{"compound": "BaAl2", "space_group": "Fd-3m", "system": "(110) surface, ending in half a plane of Al over BaAl", "method": "DFT (r2SCAN)", "surface energy [J/m²]": 0.55}
{"compound": "AgAsSeO₆", "space_group": "P312", "system": "(0001) facet, a half-occupied layer of Ag termination above 3 O", "method": "DFT (r2SCAN)", "surface energy [J/m²]": 0.46}
{"compound": "ErNi2B2", "space_group": "C2/c", "system": "(101) surface, ending in NiB over Er", "method": "DFT (r2SCAN)", "surface energy [J/m²]": 2.47}
{"compound": "MnInO3", "space_group": "P63cm", "system": "(10-10) surface, ending in O over MnInO, O and MnInO3", "method": "r2SCAN+U", "surface energy [J/m²]": 1.09}